## (301)-oriented orthorhombic CdS₃Zn₂ surface (space group C222₁)
DFT (r2SCAN) results
γ_surf: 0.50 J m⁻²

## (11̄0)-oriented triclinic S₂Sb₅Se₅ surface (space group P1)
DFT (r2SCAN) results
γ_surf: 0.12 J m⁻²

## (001)-oriented orthorhombic barium orthothiosilicate surface (space group Pnma)
DFT (r2SCAN) results
γ_surf: 0.27 J m⁻²

## (001)-oriented tetragonal CuInSe₄Zn₂ surface (space group I4̄2m)
DFT (r2SCAN) results
γ_surf: 0.55 J m⁻²